DFT results

Mn3FeNi2 (No. 123), (110) slab, 4.0 Å thick | PET-OMat-S (machine-learned potential) | surface formation energy: 1.98 J/m^2
Ba4Sr2Ca3 (No. 12), (100) slab, 9.4 Å thick | HSE06 hybrid DFT | calculated energy gap: 0.00 eV
CaCuF5 (No. 15) | PBEsol+D3 (remark: not the ground state; doubtful: the moment doesn't fit the electron count, so bands are partly filled on this k-mesh) | maximum site-projected spin moment: 0.822 μB
Pt9Sn2Bi (P4/mmm), neutral Sn vacancy, 24-atom cell, from the pure elements | PET-OMat-S (machine-learned potential) | E_f: 1.95 eV
Ti2VFe (P4/mmm), (110) surface, 4.1 Å film | HSE03 | near-Fermi-level density of states (DOS, window half-width ≈ 0.2 eV): 0.946 states/eV per atom
Sb2S3 (P-1), Pb substituting for Sb (site 3 of 4), 1 in 16 | rVV10 (remark: doubtful: the cells may differ in a second way, such as a distortion that only some of them made, so their differences needn't come from the stated change) | energy of substitution: 0.47 eV
ordered Sr0.8Ca0.2Te (No. 139) | r2SCAN+D4 | hole eff. mass (directional harmonic avg.): 0.381 m0
Mg14CuBi (No. 187), Al-for-Mg substitution (next to 12 Mg), 7.14% Al doping | HSE06 hybrid DFT | near-Fermi-level density of states (DOS, window half-width ≈ 0.4 eV): 0.344 states/eV per atom
Y2ZnAl (No. 123), (110) slab, 7.5 Å thick | r2SCAN+SOC | near-Fermi-level density of states (DOS, window half-width ≈ 0.2 eV): 0.719 states/eV per atom
Co3NiCu3 (No. 160) | EAM (force field) | bulk modulus K: 146 GPa
In2Se (Cmcm), (001) surface, 9.0 Å film | HSE06 hybrid DFT | workfunction: 3.88 eV
PtPd2Cu (Cmcm), (001) surface, 9.6 Å film | r2SCAN+D3(BJ) | workfunction: 5.24 eV
H4Hg2N2BrCl (No. 25) | rev-vdW-DF2 | speed of sound (shear waves, polycrystal): 1.302 km/s | Debye temperature from elastic wave velocities: 173.3 K
TiWO3 (No. 12), (100) slab, 20.8 Å thick | HSE06 hybrid DFT (remark: doubtful: it includes the strain energy of another functional's geometry) | surface formation energy: 1.06 J/m^2
Ti3Pt2NiGe3 (P3m1) | r2SCAN+rVV10 | atomic volume: 16.5 Å³/atom
In2HfSiO7 (No. 8), Pb-for-In substitution, substitution level 1/6 | r2SCAN+rVV10 | energy of substitution: 2.39 eV
Ta2TiW3Mo10 (Pmmm) | DFT (PBEsol) | bulk modulus K: 268 GPa
BaRhIrSn2 (I-4m2) | DFT-LDA (remark: doubtful: it includes the strain energy of another functional's geometry) | heat of formation: -0.52 eV/atom
V2O5 (No. 43), N-for-O substitution (site 1 of 3), 10% N doping | rev-vdW-DF2+U | net magnetic moment of the simulation cell (spin only): 1 μB | maximum site-projected spin moment: 0.511 μB
ZrTi3Nb3 (No. 11), (110) slab, 7.7 Å thick | r2SCAN meta-GGA | surface formation energy: 2.06 J/m^2
YMoW3Cu3O12 (No. 148) | r2SCAN meta-GGA | atomic volume: 10.9 Å³/atom
KNaZnO2 (No. 15), (110) slab, 9.7 Å thick | HSE06 hybrid DFT | calculated energy gap: 2.69 eV
In6N2P3Sb (No. 6), neutral N vacancy (site 2 of 2), 24-atom simulation cell, with respect to the elemental phases | optB88-vdW (remark: doubtful: it includes the strain energy of another functional's geometry) | E_f: 0.69 eV
Al2CS (P-4m2), Ge substituting for C, 1 in 8 | r2SCAN meta-GGA (remark: doubtful) | energy of substitution: 1.44 eV